DFT results

| Crystal | Symmetry | System | Functional | Remark | Result | lab value |
|---|---|---|---|---|---|---|
| zinc mercury telluride (ZnHgTe2) | P4/mmm, no. 123 | - | PBEsol+D3(BJ) | - | calculated electronic band gap 0.00 eV | - |
| intermetallic NiFe | R-3m, no. 166 | - | GGA-PBE | - | density of states within about 0.2 eV of the Fermi energy 0.899 states/eV per atom; avg. Fermi velocity vF 3.522 10⁵ m/s; spin polarization P close to the Fermi level -45.07 %; highest spin magnetic moment among all atomic sites 2.397 μ_B | Fe0.5Ni0.5 (alloy, Fm-3m): ordered moment 2.54 μB (single crystal, for Fe, 300 K, disordered, neutron scattering) |
| GeSiO4 | P21/c, no. 14 | +1% uniaxial deformation along [010], cell otherwise fixed | HSE06@PBE | - | calculated direct band gap 4.844 eV | - |
| magnesium oxide (MgO) | P63/mmc, no. 194 | - | GGA-PBEsol | doubtful | unit cell dimension c 7.691 Å | - |